- Cu2CdSiS2Te2 in C2, No. 5, uniaxial [001] strain of +2%: HSE unit cell dimension a 12.32 Å, unit-cell edge length b 5.784 Å, lattice parameter c 5.925 Å, volumetric mass density 5.153 g cm⁻³, nearest-neighbor distance averaged over all atoms 2.350 Å, shortest bond length from Si to its first coordination sphere 2.165 Å